Calculated properties

HSE06 gives CaSnTeO6 (space group P312, #149) a theoretical band gap of 4.69 eV. PBEsol+U predicts that Zn3AsPO8 (space group P1, #1) has a theoretical band gap of 2.73 eV. SOGGA predicts that Ba2UMnS4O2 (space group I4/mmm, #139) has a theoretical band gap of 0.24 eV. MN12-SX gives dichromium boride (space group I4/mcm, #140) a theoretical band gap of 0.00 eV. Experimentally, it has a band gap of 0 eV (tetragonal, metallic, no gap). LDA gives a (1 1 0)-oriented Ni3Te2Se4 surface (space group C2/m, #12) (14.4-Å-thick slab) a theoretical band gap of 0.00 eV. HSE06 predicts that Cu5Zn6 (space group Immm, #71) has a theoretical band gap of 0.00 eV. HSE06 gives a (010) thin film of Sc3In2Se6 (~12 Å thick, indexed on the ordered crystal's axes, outermost In replaced by Bi) a theoretical band gap of 0.00 eV. PBEsol predicts that Ag2Zn3Ga2 (space group C2/m, #12) (remark: doubtful: it relaxed to a cell whose proportions differ from the given one's by over 8%) has a theoretical band gap of 0.00 eV.